Simulation summary

According to HISS, a Si dangling bond (backed by three Si, a model of the Pb1 centre) near the interface of SiO2 on Si(001) (model 2) (1.1 Å into the Si from interface 2, total charge +1, reaction: Si-H + H on an anion → bare Si + H2) (remark: one path at one site in one model; the H2 is bound to the site; the same calculation in HSE06 missed its lab check) has a reactant-state energy measured from the separated neutral dangling bond, H2 in vacuum and a hole at the valence band maximum of silicon of -0.34 eV, an E(TS) w.r.t. isolated neutral DB + gas-phase H2 + hole at E_VBM(Si) of 0.39 eV and an energy of the reaction end point, taking the isolated charge-neutral dangling bond plus H2(g) plus a hole at the silicon VBM as zero of -0.04 eV.

At the HSE06 level, Si dangling bond with two Si and one O back bonds near the Si(001)/HfSiO4 interface (0.6 Å into the Si from interface 2, the lower (001) face of Si against HfSiO4, total charge +1, reaction: Si-H + H in a bond of the channel → bare Si + H2) (remark: one path at one site in one model; this method missed its lab check) shows a reactant-state energy measured from the separated neutral dangling bond, H2 in vacuum and a hole at the valence band maximum of silicon of -1.01 eV, an E(TS) w.r.t. isolated neutral DB + gas-phase H2 + hole at E_VBM(Si) of 0.64 eV and an energy of the reaction end point, taking the isolated charge-neutral dangling bond plus H2(g) plus a hole at the silicon VBM as zero of -0.24 eV.

At the HSE06 level, Si dangling bond with two Si and one O back bonds near the Si(001)/HfO2 interface (0.4 Å into the Si from interface 1, the upper (001) face of Si against HfO2, total charge +1, reaction: among the atoms of Si-H + H in a bond of the channel, a step that breaks Si-H, Si-O and Si-H and forms Si-Si, Si-H, O-H and Hf-O) (remark: one path at one site in one model; not checked against measurements) shows a reactant-state energy measured from the separated neutral dangling bond, H2 in vacuum and a hole at the valence band maximum of silicon of -2.47 eV and an energy of the reaction end point, taking the isolated charge-neutral dangling bond plus H2(g) plus a hole at the silicon VBM as zero of -1.68 eV.

According to HISS, near-interface Si dangling bond (back bonds: 2 N, 1 O) in Si4O5N2 on Si(001) (1.9 Å into the amorphous Si4O5N2 from interface 1, total charge +1, reaction: Si-H + H on an anion → bare Si + H2) (remark: one path at one site in one model; the bonds that change differ from those named; the reactants have a lower arrangement; not checked against measurements) has a reactant-state energy measured from the separated neutral dangling bond, H2 in vacuum and a hole at the valence band maximum of silicon of -1.31 eV.